formula  symmetry  method  remark  net spin moment [μ_B/atom]
Cs2Ga2O(AsO4)2  P-1  r2SCAN meta-GGA  -  0.00
RhTe2  Pnnm, #58  vdW-DF-cx  -  0.00
Bi2SrSe4  R-3m, #166  r2SCAN+rVV10  -  0.00
Ni3DyNdP3O  P4/nmm, #129  revTPSS  4f moments left out  0.00
Hf2MoRe  Fm-3m  r2SCAN meta-GGA  the magnetic order is undecided  0.11
Pb3MgS4  P4/mmm  r2SCAN meta-GGA  -  0.00
Mo2Nb  I4/mmm, #139  r2SCAN meta-GGA  -  0.00
RhLi2  R32, #155  r2SCAN meta-GGA  -  0.00
TaTmSr2O6  P2_1/c, #14  r2SCAN meta-GGA  4f moments left out  0.00
YScPd4SnGe  P4/mmm  r2SCAN meta-GGA  -  0.00
Sn3AlSr2  R3m, #160  r2SCAN meta-GGA  -  0.00
In2CdLi  P4/mmm, #123  r2SCAN meta-GGA  -  0.00
Ge6Sb3As  Pm  HSE06+D3  -  0.00
BePt5Si2  P4/nmm, #129  r2SCAN meta-GGA  -  0.00
PrBO3  C2/c, #15  HSE06 hybrid DFT  4f moments left out  0.00
TlNbO3  R3m  r2SCAN meta-GGA  -  0.00